At the r2SCAN meta-GGA level, Co1 Fe3 Pa2 [No. 8] shows a volume per atom of 16.4 Å3/atom.